DFT results

Compound  Space group  Functional  Lightness in the CIE L*a*b* color space  Colour parameter a*  Colour coordinate b*  Metric chroma C*_ab
Sc4Rh7Sb6  Im-3m  r2SCAN  76  -2  4  4
HfRu2Ta  Fm-3m, no. 225  r2SCAN  75  -2  -4  4
PtRh2Ru3  C2/m, no. 12  r2SCAN  91  0.00  2  2
LaPt2Sr  Amm2, no. 38  r2SCAN  73  0.00  -3  3
ScMo2Al  F-43m  r2SCAN  75  7  -2  7
B2 TeTh  -  r2SCAN+rVV10  67  2  14  14
Al3Ni2PtZr3  P-62m, no. 189  r2SCAN  78  0.00  1  1
LaPt3Si2  C2/m, no. 12  r2SCAN  77  -1  11  11
Au2Ga2ScSr  P-3m1, no. 164  r2SCAN  76  -2  5  6
NNbTi4  C2/c, no. 15  r2SCAN  78  -1  3  3
Au2Mg3Zr  Pmc21, no. 26  r2SCAN  84  -1  2  2
AgCaSi  P-6m2, no. 187  r2SCAN  77  -1  2  2